DFT results

crystal & theory & interfacial separation [Å] \\
\hline
Au(001) on KTaO3(110) (cubic perovskite structure) & r2SCAN+rVV10 & 2.08 \\
Pt(111) on HfO2(101) (tetragonal zirconia structure) & r2SCAN+rVV10 & 2.05 \\
Ir(111) on Li2O(111) (antifluorite structure) & r2SCAN+rVV10 & 2.50 \\
Cu(001) on NaTaO3(120) (orthorhombic perovskite structure) & r2SCAN+rVV10 & 1.40 \\